[rSCAN] Se1 Te1 W1, 2D sheet, 180°-twisted bilayer with Te in the hollow position (remark: doubtful): EA = 4.56 eV
[PET-OMAD-S (machine-learned potential)] AgAu (space group P4/mmm), 1 + 1 superlattice: V/N = 16.8 Å^3/atom